adsorbed Pt cluster of size n = 6 on an isolated MoS2 monolayer with a 1/16 fraction of S vacancies in its top S plane, minimum-energy surface-parallel geometry by r2SCAN+rVV10 (remark: the flat form isn't level) → shortest Pt-Pt distance within the cluster 2.51 Å, shortest distance to a surface S atom 2.22 Å, net Bader charge on the cluster -0.32 e, net Hirshfeld spin moment on the cluster 1.8 μB, adhesion energy against the free cluster frozen in this shape (positive if bound) 8.38 eV